{"compound": "cubic zinc telluride", "space_group": "F4̄3m, no. 216", "system": "chromium in an interstitial position (Crᵢ)", "method": "DD-RSH-CAM", "distance from the Cr atom to its nearest neighbour, Zn (charge +2) [Å]": 2.85, "distance from the Cr atom to its nearest neighbour, Zn (charge +1) [Å]": 2.78}